DFT results

Calculations on BaSe3 (barium triselenide) in C2/m, No. 12 with PET-OMat-S+D3(BJ) (machine-learned potential) yield a shear modulus (Hill average) of 21.18 GPa, a Young's modulus (Hill average) of 54.08 GPa, an energy relative to the P-421m structure of 13.96 meV/atom, a Poisson's ratio (Hill average) of 0.277, a longitudinal speed of sound in a polycrystal of 3.569 km/s and a transverse speed of sound in a polycrystal of 1.983 km/s.
Calculations on Mg3Y3PtSi2 in P-62m with PET-OMat-S (machine-learned potential) yield a shear modulus (Hill average) of 52.59 GPa, a Young's modulus (Hill average) of 128.7 GPa, an elastic constant C11 of 141.0 GPa, an elastic constant C12 of 34.98 GPa, an elastic constant C13 of 54.12 GPa and an elastic constant C33 of 128.9 GPa.
Calculations on NaBTiO4 in I-4, No. 82 with DFT-PBEsol yield a shear modulus (Hill average) of 33.56 GPa, a Young's modulus (Hill average) of 84.92 GPa, an elastic constant C11 of 112.5 GPa, an elastic constant C12 of 27.00 GPa and an elastic constant C13 of 38.96 GPa.
With MACE-MPA-0 (machine-learned potential), we obtain for cesium lithium rhodium chloride (CsLi2RhCl6) in R-3, No. 148 a shear modulus (Hill average) of 8.53 GPa, a Young's modulus (Hill average) of 21.95 GPa, an elastic constant C11 of 30.39 GPa, an elastic constant C12 of 10.30 GPa, an elastic constant C13 of 9.09 GPa and an elastic constant C33 of 36.83 GPa.
With SevenNet-0+D3(BJ) (machine-learned potential), we obtain for beryllium manganese sulfide (BeMn3S4) in Cm, No. 8 (remark: doubtful) a shear modulus (Hill average) of 9.89 GPa, a Young's modulus (Hill average) of 22.92 GPa, a highest zone-centre vibration of the computed cell of 503.9 cm⁻¹, a Poisson's ratio (Hill average) of 0.159, a longitudinal speed of sound in a polycrystal of 2.558 km/s and a transverse speed of sound in a polycrystal of 1.629 km/s.
Calculations on intermetallic BaCaZnMg in F-43m, No. 216 with PET-OMat-S (machine-learned potential) yield a shear modulus (Hill average) of 10.94 GPa, a Young's modulus (Hill average) of 27.72 GPa, an elastic constant C11 of 30.30 GPa, an elastic constant C12 of 14.61 GPa, an elastic constant C44 of 13.67 GPa and a Poisson's ratio (Hill average) of 0.267.
With rVV10, we obtain for Pt3S2Se4 in P3m1, No. 156 a shear modulus (Hill average) of 32.23 GPa, a Young's modulus (Hill average) of 80.47 GPa, an elastic constant C11 of 167.8 GPa, an elastic constant C12 of 54.66 GPa, an elastic constant C13 of 33.46 GPa and an elastic constant C33 of 38.35 GPa.
With PET-OMat-S (machine-learned potential), we obtain for lanthanum manganese oxide (La2MnO2) in I4/mmm, No. 139 (remark: not the ground state; doubtful: it relaxed to a cell whose proportions differ from the given one's by over 8%) a shear modulus (Hill average) of 24.08 GPa, a Young's modulus (Hill average) of 58.01 GPa, an elastic constant C11 of 80.52 GPa, an elastic constant C12 of 29.38 GPa, an elastic constant C13 of 20.15 GPa and an elastic constant C33 of 31.39 GPa.
With PET-OMat-S (machine-learned potential), we obtain for Cd5ZnSe4Te2 in P3m1, No. 156 a shear modulus (Hill average) of 14.71 GPa, a Young's modulus (Hill average) of 39.41 GPa, an elastic constant C11 of 59.09 GPa, an elastic constant C12 of 32.22 GPa, an elastic constant C13 of 28.50 GPa and an elastic constant C33 of 73.87 GPa.
Calculations on Ag2MgSiO4 in C2/m, No. 12 with DFT-PBEsol yield a shear modulus (Hill average) of 57.33 GPa, a Young's modulus (Hill average) of 152.9 GPa, a Poisson's ratio (Hill average) of 0.333, a longitudinal speed of sound in a polycrystal of 6.083 km/s and a transverse speed of sound in a polycrystal of 3.043 km/s.
With MACE-MPA-0 (machine-learned potential), we obtain for aluminum antimonide (Al7Sb) in P-6m2, No. 187 a shear modulus (Hill average) of 10.50 GPa, a Young's modulus (Hill average) of 29.95 GPa, an elastic constant C11 of 91.01 GPa, an elastic constant C12 of 61.01 GPa, an elastic constant C13 of 51.87 GPa and an elastic constant C33 of 94.85 GPa.
Calculations on intermetallic Ni2CuAl in P4/mmm, No. 123 with MACE-MPA-0 (machine-learned potential) yield a shear modulus (Hill average) of 83.69 GPa, a Young's modulus (Hill average) of 215.8 GPa, an elastic constant C11 of 245.7 GPa, an elastic constant C12 of 103.7 GPa, an elastic constant C13 of 152.3 GPa and an elastic constant C33 of 232.7 GPa.